Calculated properties

Task: estimate the r²SCAN result for tetragonal molybdenum disilicide [I4/mmm, no. 139] (C11b phase, strained along the (100) normal, no lateral cell relaxation) (remark: past the first instability in r2SCAN).
Answer: lowest phonon frequency at 18% tensile strain (small-supercell wavevectors, translational modes excluded, negative if imaginary) -2.01 THz

Q: What does r²SCAN give for Ir [Fm-3m] (under a constant hydrostatic pressure of 4 GPa, in tension along [111], other stresses relaxed, stress and strain counted from the hydrostatic state) (remark: past the first instability in r2SCAN)?
A: The lowest phonon frequency at 10% tensile strain (small-supercell wavevectors, translational modes excluded, negative if imaginary) is -1.71 THz and the lowest phonon frequency at 15% tensile strain (small-supercell wavevectors, translational modes excluded, negative if imaginary) is -3.23 THz.

Q: What does r²SCAN give for cubic titanium nitride [Fm$\bar{3}$m, no. 225] (under equibiaxial tensile strain in the (110) plane, relaxed along the normal) (remark: run without spin, though a magnetic state lies lower at the highest stress; past the first instability in r2SCAN)?
A: The frequency of the softest non-translational phonon mode in a small supercell under 10% biaxial strain (negative values denote imaginary modes) is -2.27 THz, the frequency of the softest non-translational phonon mode in a small supercell under 12% biaxial strain (negative values denote imaginary modes) is -3.97 THz and the frequency of the softest non-translational phonon mode in a small supercell under 20% biaxial strain (negative values denote imaginary modes) is -8.09 THz.

Task: estimate the r²SCAN result for hexagonal ruthenium [P6$_{3}$/mmc, no. 194] (under equibiaxial tensile strain in the (10$\bar{1}$0) plane, relaxed along the normal).
Answer: frequency of the softest non-translational phonon mode in a small supercell under 4% biaxial strain (negative values denote imaginary modes) 2.55 THz

Q: What does r²SCAN give for cubic ruthenium aluminide [Pm$\bar{3}$m, no. 221] (under (112)[11$\bar{1}$] shear, all other stress components relaxed) (remark: run without spin, though a magnetic state lies lower at the highest stress; past the first instability in r2SCAN)?
A: The minimum phonon frequency over q-points commensurate with a small supercell at a shear strain of 21% (excluding acoustic modes at Γ, imaginary given as negative) is -1.93 THz and the minimum phonon frequency over q-points commensurate with a small supercell at a shear strain of 24.5% (excluding acoustic modes at Γ, imaginary given as negative) is -3.37 THz.

Task: estimate the r²SCAN result for WSi2 [I4/mmm] (C11b structure, in compression along [100], other stresses relaxed).
Answer: lowest vibrational frequency of a small supercell strained 8% in compression (rigid translations removed, imaginary shown as negative) 3.20 THz and lowest vibrational frequency of a small supercell strained 10% in compression (rigid translations removed, imaginary shown as negative) 0.79 THz

Task: estimate the r²SCAN result for hexagonal aluminum nitride [P6$_{3}$mc, no. 186] (hexagonal wurtzite, hydrostatic pressure held at 8 GPa, stretched along [2$\bar{1}$$\bar{1}$0], other stresses kept at their hydrostatic values, stress and strain zeroed after pressurization).
Answer: lowest phonon frequency at 12.5% tensile strain (small-supercell wavevectors, translational modes excluded, negative if imaginary) 5.59 THz